{"formula": "Si", "case": "iron at a substitutional site (Fe(Si)), net charge 0, S = 2 spin state, roughly Cs-symmetric", "xc": "PBEsol on HSE06 geometries", "remark": "not a gapped ground state in this method", "spin population summed over all Fe atoms [electrons]": 3.10, "spin population summed over all Si atoms [electrons]": 0.90}